First-principles data

PBEsol on r²SCAN geometries gives dissolved Ag in TaC (Fm-3m) (rich limits set by the pure elements or spontaneous vacancies, ignoring other compounds) (remark: the same calculation in r2SCAN missed its lab check) an equilibrium activation energy for diffusion by the Ta vacancy mechanism, relative to its most stable site (Ta-rich limit) of 7.89 eV, a Ta-rich equilibrium activation enthalpy of diffusion via V_C, with its most stable site as the zero of energy of 3.57 eV, a C-rich equilibrium activation enthalpy of diffusion via V_Ta, with its most stable site as the zero of energy of 7.46 eV and an equilibrium activation energy for diffusion by the C vacancy mechanism, relative to its most stable site (C-rich limit) of 4.86 eV.

r²SCAN predicts that Mo impurity in Ta<sub>2</sub>C (tantalum hemicarbide) (P-3m1) (chemical potentials bounded by the elemental phases or spontaneous vacancy formation, competing compounds not considered) (remark: this method missed its lab check) has an equilibrium activation energy for diffusion by the Ta vacancy mechanism, relative to its most stable site (Ta-rich limit) of 8.53 eV and a C-rich equilibrium activation enthalpy of diffusion via V_Ta, with its most stable site as the zero of energy of 7.43 eV.

PBEsol on r²SCAN geometries gives Ni impurity in Ta<sub>2</sub>N (ditantalum nitride) (P-31m) (chemical potentials bounded by the elemental phases or spontaneous vacancy formation, competing compounds not considered) (remark: the same calculation in r2SCAN missed its lab check) an equilibrium activation energy for diffusion by the Ta vacancy mechanism, relative to its most stable site (Ta-rich limit) of 5.67 eV and a N-rich equilibrium activation enthalpy of diffusion via V_Ta, with its most stable site as the zero of energy of 4.08 eV.

PBEsol on r²SCAN geometries gives Al impurity in Ta<sub>4</sub>N<sub>3</sub> (I4/mmm) (ordered alloy, μ at each rich limit fixed by the pure element or where vacancies form spontaneously, secondary phases not included) (remark: the same calculation in r2SCAN missed its lab check) an equilibrium activation energy for diffusion by the Ta vacancy mechanism, relative to its most stable site (Ta-rich limit) of 4.67 eV and a N-rich equilibrium activation enthalpy of diffusion via V_Ta, with its most stable site as the zero of energy of 3.67 eV.